- clean Cu(111) surface, N atom (in C2H6N; bonded to 2 C, and to 2 Cu of the surface; one of 2 alike) of the adsorbed product of the step Ti(NMe2)3* → Ti(NMe2)2* + NMe2* (earlier: Ti(NMe2)4 dissociates at its bond to NMe2), surface concentration Γ = 1.14 nm⁻²: RPBE ΔSCF on r2SCAN+rVV10 geometries (remark: its lab check passed, but had no case like this; the product may have lower forms) N 1s binding energy (referenced to the Fermi level, calibrated to one measured line) 397.80 eV
- zirconium trialuminide (I4/mmm), D0₂₃ structure, uniaxial tension along [110], all other stresses relaxed: r²SCAN lateral strain ε_lat normal to the plane containing the load axis and [001] at 1% longitudinal tensile strain -0.1 %, lateral strain ε_lat normal to the plane containing the load axis and [001] at 2.5% longitudinal tensile strain -0.3 %, lateral strain ε_lat normal to the plane containing the load axis and [001] at 5% longitudinal tensile strain -0.5 %, lateral strain ε_lat normal to the plane containing the load axis and [001] at 7.5% longitudinal tensile strain -0.7 %, lateral strain ε_lat normal to the plane containing the load axis and [001] at 10% longitudinal tensile strain -0.9 %, lateral strain ε_lat normal to the plane containing the load axis and [001] at 12.5% longitudinal tensile strain -1.2 %